SrLi6F8 [R-3] by r2SCAN => enthalpy of formation -3.30 eV per atom